Simulation summary

intermetallic MnFeNi2 in Imm2, -1% (100) biaxial strain by DFT (PBEsol) -> longest Mn–X distance (X = first-shell neighbor) 2.479 Å, lattice strain perpendicular to the (100) planes 0.944 %